compound & symmetry & system & method & remark & result \\
\hline
VHfS$_4$ & P$\bar{3}$m1 & Lu$_\text{Hf}$, 1 of 6 replaced & rVV10 & - & density of states within about 0.4 eV of the Fermi level 0.510 states/eV per atom; spin polarisation near the Fermi level 69.38 %; net spin moment of the cell 6.071 μB; largest spin moment on one atom 1.130 μB \\
Mo$_2$Ta$_3$ & R$\bar{3}$m & - & r²SCAN-L & - & density of states within about 0.4 eV of the Fermi level 0.774 states/eV per atom \\
AlNiRu$_2$Ti$_2$ & P3m1 & V$_\text{Ru}^{×}$ (next to 2 Al, 3 Ni, 3 Ru and 6 Ti), supercell size: 36 atoms & HSE03 & - & density of states within about 0.4 eV of the Fermi level 0.611 states/eV per atom \\
TiTa5Pt2 & P-4m2 & neutral Ti vacancy, 32-atom cell & hybrid DFT (HSE06) & - & density of states within about 0.4 eV of the Fermi level 0.517 states/eV per atom \\
Mg15Si & P-6m2 & neutral N interstitial, 48-atom cell & DFT (r2SCAN) & - & density of states within about 0.4 eV of the Fermi level 0.364 states/eV per atom \\
Nb$_2$ScBa$_3$O$_9$ & P$\bar{3}$m1 & Ca$_\text{Ba}$ (site 2 of 2), 1 of 6 replaced & DFT (PBEsol) & - & density of states within about 0.4 eV of the Fermi level 0.211 states/eV per atom \\
spinel V$_2$ZnO$_4$ & - & Cu$_\text{V}$, 1 of 8 replaced & DFT (r2SCAN) & not the ground state & density of states within about 0.4 eV of the Fermi level 0.356 states/eV per atom; spin polarisation near the Fermi level 99.87 %; net spin moment of the cell 12 μB; largest spin moment on one atom 1.786 μB \\
Rh$_6$MgSiAs$_3$ & P$\bar{6}$m2 & V$_\text{As}^{×}$, supercell size: 33 atoms & DFT (PBEsol) & - & density of states within about 0.4 eV of the Fermi level 0.482 states/eV per atom \\
Pd$_2$Ca$_2$Si & Fdd2 & Hf$_\text{Ca}$, 1 of 12 replaced & DFT (PBEsol) & - & density of states within about 0.4 eV of the Fermi level 0.507 states/eV per atom \\
W$_3$TaS$_8$ & Imm2 & As$_\text{S}$ (site 4 of 4), 1 of 16 replaced & rMS-RPBEl & - & density of states within about 0.4 eV of the Fermi level 0.270 states/eV per atom \\
Ga$_{11}$ZnTi$_4$ & P4mm & Hf$_\text{Ti}$ (site 2 of 4), with 25% hafnium & r²SCAN-L & - & density of states within about 0.4 eV of the Fermi level 0.292 states/eV per atom \\
Al$_2$NiPd$_3$Zr$_2$ & P3m1 & V$_\text{Ni}^{×}$, supercell size: 32 atoms & DFT-LDA & - & density of states within about 0.4 eV of the Fermi level 0.643 states/eV per atom \\
NbIr & P4/mmm & W substituting for Ir, 1 in 16 & DFT (r2SCAN) & - & density of states within about 0.4 eV of the Fermi level 0.729 states/eV per atom \\
ZnTi$_4$Ge$_7$ & I$\bar{4}$m2 & Si$_\text{Ge}$ (site 3 of 5), with 3.57% silicon & DFT (PBEsol) & - & density of states within about 0.4 eV of the Fermi level 0.395 states/eV per atom \\
V$_2$Nb$_3$HfN$_6$ & P3m1 & Vac$_\text{N}^{×}$ (site 1 of 6), supercell size: 48 atoms & rMS-RPBEl & - & density of states within about 0.4 eV of the Fermi level 0.369 states/eV per atom \\
NiPdGe & P4/nmm & Bi$_\text{Ni}$, 1 of 8 replaced & HISS & - & density of states within about 0.4 eV of the Fermi level 0.326 states/eV per atom \\
AlCoTi & Cmcm & V$_\text{Ti}^{×}$, supercell size: 36 atoms & hybrid DFT (HSE06) & - & density of states within about 0.4 eV of the Fermi level 0.395 states/eV per atom \\
Nb$_3$Sr$_2$KO$_9$ & P$\bar{3}$m1 & - & BEEF-vdW & - & density of states within about 0.4 eV of the Fermi level 0.215 states/eV per atom \\
RuFeCoGa & F-43m & - & DFT (PBEsol) & - & density of states within about 0.4 eV of the Fermi level 0.771 states/eV per atom; spin polarisation near the Fermi level 17.74 %; largest spin moment on one atom 2.819 μB \\
Cr5S8 & C2/m & - & r²SCAN+rVV10 & not the ground state & density of states within about 0.4 eV of the Fermi level 0.287 states/eV per atom; spin polarisation near the Fermi level 94.54 %; largest spin moment on one atom 2.957 μB \\
OsO$_2$BrCl & Fmm2 & - & vdW-DF-cx & doubtful: the average over energy may be far from the value at the Fermi level itself, and can even change the other way & density of states within about 0.4 eV of the Fermi level 0.669 states/eV per atom \\
Sc$_2$SbSe & Pnma & - & HISS & - & density of states within about 0.4 eV of the Fermi level 0.364 states/eV per atom \\
Ca3Zn2Cd2 & Immm & - & optB88-vdW & - & density of states within about 0.4 eV of the Fermi level 0.660 states/eV per atom; energy of mixing from Ca3Zn4 and Ca3Cd4 in the Immm structure -2.620 meV/atom \\
sudovikovite (PtSe$_2$) & - & - & rev-vdW-DF2 & - & density of states within about 0.4 eV of the Fermi level 0.292 states/eV per atom \\
La2Au3 & I4/mmm & - & hybrid DFT (HSE06) & - & density of states within about 0.4 eV of the Fermi level 0.494 states/eV per atom \\
NbTaTiC$_3$ & P3m1 & - & DFT (r2SCAN) & - & density of states within about 0.4 eV of the Fermi level 0.308 states/eV per atom \\
In$_3$Rh & Pnma & - & DFT (PBEsol) & - & density of states within about 0.4 eV of the Fermi level 0.416 states/eV per atom \\
NiLi$_2$O$_6$I & R3 & Co$_\text{Ni}$, 1 of 4 replaced & vdW-DF2 & - & density of states within about 0.4 eV of the Fermi level 0.305 states/eV per atom; spin polarisation near the Fermi level 58.62 %; net spin moment of the cell 2.998 μB; largest spin moment on one atom 0.889 μB \\
Ga$_2$Pd$_4$ZrSc & P$\bar{6}$m2 & Ag$_\text{Pd}$ (next to 3 Ga, 4 Pd, 3 Sc and 1 Zr), 1 of 16 replaced & r²SCAN+SOC & - & density of states within about 0.4 eV of the Fermi level 0.529 states/eV per atom \\
ZnAg$_{14}$Au & Amm2 & Au$_\text{Ag}^{×}$ (site 6 of 7), supercell size: 32 atoms & AM05 & - & density of states within about 0.4 eV of the Fermi level 0.252 states/eV per atom \\
Al$_2$Au$_4$Mn & I4/mmm & Mn$_\text{i}^{×}$, supercell size: 28 atoms & N12 & - & density of states within about 0.4 eV of the Fermi level 0.503 states/eV per atom; spin polarisation near the Fermi level -7.80 %; net spin moment of the cell 3.762 μB; largest spin moment on one atom 3.697 μB \\
MoP & P3m1 & Pb$_\text{Mo}$, 1 of 18 replaced & DFT-LDA & - & density of states within about 0.4 eV of the Fermi level 0.449 states/eV per atom \\